Calculated properties

Crystal & Symmetry & Case & Functional & Remark & Result \\
\hline
GeSi2N4 & P21/m & [010] axis strained by +2%, remaining dimensions unchanged & GFN1-xTB (tight binding) & - & calculated smallest direct gap 3.740 eV \\
Ta2WCN2 & Amm2 & (100) biaxial strain, ε = +2.4% & PBE & - & volume 11.3 Å³ per atom \\
tetragonal BaO2 & - & +1.5% uniaxial deformation along [110] & PET-OMat-S (machine-learned potential) & - & energy relative to the unstrained cell 1.233 meV/atom; uniaxial stress, positive in tension 1.508 GPa \\
defect chalcopyrite HgAl2Se4 & I-4 & +3% biaxial strain in the (110) plane & PBEsol & - & calculated smallest direct gap 1.257 eV \\
TiSn3S4Se4 & C2/m & (010) biaxial strain, ε∥ = +3%, ε⊥ = 0 & LDA & - & density of states within about 0.4 eV of the Fermi level 0.352 states/eV per atom; energy relative to the unstrained cell 11.55 meV/atom; mean in-plane stress, positive in tension 2.456 GPa \\
AlTaO4 & P-4m2 & P = 3 GPa & GW (G0W0@LDA) & - & calculated band gap 4.97 eV \\
HfTi2Nb2N5 & R3m & - & RPBE & doubtful & density of states within about 0.2 eV of the Fermi level 0.389 states/eV per atom \\
Ta2NbWC4 & P-6m2 & (0001) biaxial strain, ε = -3% & r2SCAN & - & strain normal to the (0001) plane 1.162 % \\
Hf3Zr2S3Se7 & P3m1 & (0001) biaxial strain, ε = -1.5% & r²SCAN+D3(BJ) & - & energy relative to the unstrained cell 5.462 meV/atom; mean in-plane stress, positive in tension -2.435 GPa \\
CsRbSnCl6 & F-43m & - & optB88-vdW & without LO-TO splitting & highest zone-center phonon 287 cm⁻¹ \\
AlN & - & two-dimensional crystal & r2SCAN & - & ionization energy 5.56 eV \\
Ga5Al3N8 & Cm & -1% uniaxial deformation along [001] & PBEsol & - & calculated smallest direct gap 2.640 eV \\